Task: estimate the scalar-relativistic ωB97M-V result for the Cs + Hg system (two neutral atoms in free space) (state: lowest found, energy reference: free atoms) (remark: not checked against measurements).
Answer: two-body interaction energy at 0.9 Å separation 588.1 eV, two-body interaction energy at 1 Å separation 373.3 eV, two-body interaction energy at 1.1 Å separation 239.9 eV, two-body interaction energy at 1.2 Å separation 156.9 eV, two-body interaction energy at 1.3 Å separation 104.6 eV and two-body interaction energy at 1.4 Å separation 70.98 eV

Task: estimate the scalar-relativistic LDA result for the O + Na system (two neutral atoms in free space) (state: lowest found, energy reference: free atoms) (remark: not checked against measurements).
Answer: two-body interaction energy at 1.3 Å separation 3.063 eV, two-body interaction energy at 1.4 Å separation 0.456 eV, two-body interaction energy at 1.5 Å separation -1.175 eV and two-body interaction energy at 1.6 Å separation -2.151 eV

Q: What does scalar-relativistic PBE0 give for an isolated pair of neutral Ga and Zr atoms (lowest electronic state found, relative to the separate atoms) (remark: not checked against measurements)?
A: The two-body interaction energy at 1.3 Å separation is 39.37 eV, the two-body interaction energy at 1.4 Å separation is 25.91 eV, the two-body interaction energy at 1.5 Å separation is 17.05 eV, the two-body interaction energy at 1.6 Å separation is 10.89 eV, the two-body interaction energy at 1.8 Å separation is 3.941 eV and the two-body interaction energy at 2 Å separation is 0.839 eV.

Q: What does scalar-relativistic r2SCAN give for an isolated pair of neutral Cr and Cs atoms (lowest electronic state found, relative to the separate atoms) (remark: not checked against measurements)?
A: The two-body interaction energy at 2.2 Å separation is 1.703 eV, the two-body interaction energy at 2.4 Å separation is 0.718 eV, the two-body interaction energy at 2.6 Å separation is 0.152 eV, the two-body interaction energy at 2.8 Å separation is -0.186 eV and the two-body interaction energy at 3 Å separation is -0.383 eV.

Q: What does scalar-relativistic r2SCAN give for an isolated pair of neutral Si and Tl atoms (lowest electronic state found, relative to the separate atoms) (remark: not checked against measurements)?
A: The two-body interaction energy at 0.25 Å separation is 10551.5 eV, the two-body interaction energy at 0.3 Å separation is 6774.3 eV, the two-body interaction energy at 0.35 Å separation is 4572.1 eV, the two-body interaction energy at 0.4 Å separation is 3192.5 eV, the two-body interaction energy at 0.45 Å separation is 2275.9 eV and the two-body interaction energy at 0.5 Å separation is 1654.4 eV.

Task: estimate the scalar-relativistic r2SCAN result for the Ni + Zr system (two neutral atoms in free space) (state: lowest found, energy reference: free atoms) (remark: not checked against measurements; r2SCAN's free Zr atom has a configuration that isn't the lowest in CCSD(T)).
Answer: two-body interaction energy at 0.9 Å separation 172.9 eV, two-body interaction energy at 1 Å separation 102.8 eV, two-body interaction energy at 1.1 Å separation 61.44 eV, two-body interaction energy at 1.2 Å separation 36.19 eV, two-body interaction energy at 1.3 Å separation 20.60 eV and two-body interaction energy at 1.4 Å separation 11.05 eV

Q: What does scalar-relativistic r2SCAN give for an isolated pair of neutral Si and P atoms (lowest electronic state found, relative to the separate atoms) (remark: not checked against measurements)?
A: The two-body interaction energy at 1.5 Å separation is 2.746 eV, the two-body interaction energy at 1.6 Å separation is -0.297 eV and the two-body interaction energy at 1.8 Å separation is -3.156 eV.

Task: estimate the scalar-relativistic Hartree-Fock result for the H + In system (two neutral atoms in free space) (state: lowest found, energy reference: free atoms) (remark: not checked against measurements).
Answer: two-body interaction energy at 0.25 Å separation 648.3 eV, two-body interaction energy at 0.3 Å separation 441.0 eV, two-body interaction energy at 0.35 Å separation 306.3 eV, two-body interaction energy at 0.4 Å separation 216.4 eV, two-body interaction energy at 0.45 Å separation 155.7 eV and two-body interaction energy at 0.5 Å separation 114.3 eV

Q: What does scalar-relativistic LDA give for the Fe + As system (two neutral atoms in free space) (state: lowest found, energy reference: free atoms) (remark: not checked against measurements)?
A: The two-body interaction energy at 2 Å separation is -3.372 eV.

Q: What does scalar-relativistic PBE0 give for the Mg + Nb system (two neutral atoms in free space) (state: lowest found, energy reference: free atoms) (remark: not checked against measurements)?
A: The two-body interaction energy at 1.8 Å separation is 4.683 eV, the two-body interaction energy at 2 Å separation is 1.975 eV, the two-body interaction energy at 2.2 Å separation is 0.591 eV, the two-body interaction energy at 2.4 Å separation is -0.062 eV and the two-body interaction energy at 2.6 Å separation is -0.359 eV.

Task: estimate the scalar-relativistic CCSD(T) result for the B + Ne system (two neutral atoms in free space) (state: lowest found, energy reference: free atoms) (remark: not checked against measurements).
Answer: two-body interaction energy at 1.3 Å separation 3.553 eV, two-body interaction energy at 1.4 Å separation 2.699 eV, two-body interaction energy at 1.5 Å separation 2.083 eV, two-body interaction energy at 1.6 Å separation 1.610 eV, two-body interaction energy at 1.8 Å separation 0.936 eV and two-body interaction energy at 2 Å separation 0.516 eV

Q: What does scalar-relativistic Hartree-Fock give for an isolated pair of neutral O and Cl atoms (lowest electronic state found, relative to the separate atoms) (remark: not checked against measurements)?
A: The two-body interaction energy at 0.8 Å separation is 70.56 eV, the two-body interaction energy at 0.9 Å separation is 37.80 eV, the two-body interaction energy at 1 Å separation is 19.64 eV, the two-body interaction energy at 1.1 Å separation is 9.715 eV, the two-body interaction energy at 1.2 Å separation is 4.414 eV and the two-body interaction energy at 1.3 Å separation is 1.699 eV.